Task: estimate the AM05 result for the (111) surface of L12 PdNi3 (space group Pm-3m) (8.4 Å film) (remark: doubtful: it includes the strain energy of another functional's geometry).
Answer: surface energy 2.26 J/m2

Q: What does MACE-MPA-0 (machine-learned potential) give for Ga2AlInO6 (space group Cm)?
A: The energy of formation is -2.20 eV/atom.

Task: estimate the DFT-r2SCAN result for the (110) surface of GeSiO4 (space group C2221) (15.2 Å film) (remark: doubtful: it includes the strain energy of another functional's geometry).
Answer: surface energy 0.98 J/m2

Q: What does DFT (LDA) give for Fe₃Co(010) (space group Immm) (5.9 Å film)?
A: The density of states within about 0.2 eV of the Fermi level is 0.865 states/eV per atom, the spin polarisation near the Fermi level is -62.88 % and the largest spin moment on one atom is 2.788 μB.